## O vacancy with 2 added H atoms near the amorphous HfO2/amorphous SiO2 interface, 2.7 Å into the a-HfO2 from interface 1
HSE06 results
remark: one site in one model; the glass itself may hold the carrier; this method missed its lab check
0/-2 trap level above the valence band edge of amorphous HfO2: 4.86 eV